Simulation summary

According to r2SCAN, the Cl-vacancy pair (Cl_O–V_O) in Cu2O (#224) (charge state -1) (remark: such values missed their lab check, which had only other elements) has an average change in copper 2p binding energy from its perfect-crystal value for 2 atoms 3.3 Å from the defect center (initial-state approximation) of -0.92 eV and an initial-state Cu 2p core-level shift ΔEB with respect to the perfect crystal for the atom at 3.4 Å from the defect centre of -0.76 eV.